Simulation summary

[DFT (LDA)] YAsS (010) surface (Pnma), film 7.5 angstroms in thickness: IP = 5.0 eV
[DFT-HSE06] Ga2In2BAs5 (11-20) surface (R3m), film 4.0 angstroms in thickness: IP = 5.7 eV
[HISS] CaCuBi (Pnma), (010) surface, 9.2 Å film: IP = 3.7 eV
[DFT-PBEsol] Rb2O, (10-10) slab, around 14 Å in thickness: IP = 1.7 eV
[SCAN+rVV10] SrCsBr3 (11-20) surface (R3c), film 4.2 angstroms in thickness: IP = 6.5 eV
[rSCAN] chalcopyrite CuGaSe2 (I-42d), (110) surface, 5.9 Å film: IP = 5.6 eV
[r²SCAN+rVV10] PbTe2 (001) surface (Pa-3), film 7.6 angstroms in thickness: IP = 4.5 eV
[DFT-r2SCAN] LuO2 (010) surface (C2/m), film 3.6 angstroms in thickness: IP = 5.1 eV
[PBEsol+D3(BJ)] NaBaHgBi (F-43m), (110) surface, 14.1 Å film: IP = 3.5 eV
[HISS+SOC] Pb4Se3Te (Imm2), (100) surface, 6.2 Å film: IP = 4.7 eV
[DFT-HSE06] Pb2Sn2HgS5 (Cm), (010) surface, 6.2 Å film: IP = 5.1 eV
[DFT-PBEsol] β-B2O3 (010) surface, film 9.2 angstroms in thickness: IP = 7.9 eV
[DFT-HSE06] SnAgYTe3 (001) surface (P21/m), film 9.4 angstroms in thickness: IP = 5.5 eV
[TASK] CaLi2Br4 (110) surface (C2/m), film 4.0 angstroms in thickness: IP = 7.3 eV
[HSE06+D3] Bi2Sb2S3Te3 (P2/m), sheet, 3 layers: IP = 5.3 eV
[optB86b-vdW] Mg2SSe (Pmmn), (010) surface, 10.6 Å film: IP = 5.2 eV
[r²SCAN+rVV10] ZnCaAs (010) surface (C2/m), film 10.5 angstroms in thickness: IP = 3.5 eV
[DFT-HSE06] TlKI2 (11-20) surface (R-3m), film 9.8 angstroms in thickness: IP = 5.8 eV
[EV93] orthorhombic perovskite InBiO3 (100) surface (Pna21), film 11.9 angstroms in thickness: IP = 5.5 eV
[DFT-HSE06] BiKSe2 (11-20) surface (R3m), film 4.2 angstroms in thickness: IP = 5.1 eV
[DFT (LDA)] KGeVCl6 (11-20) surface (P312), film 13.0 angstroms in thickness: IP = 5.3 eV
[DFT-r2SCAN] CuLaCaTe3 (001) surface (P21/m), film 9.6 angstroms in thickness: IP = 4.7 eV
[r²SCAN+rVV10] Zn2Cd3Se2Te3 (010) surface (Imm2), film 8.7 angstroms in thickness: IP = 5.4 eV
[DFT-r2SCAN] HMnCl3, 2D sheet: IP = 6.5 eV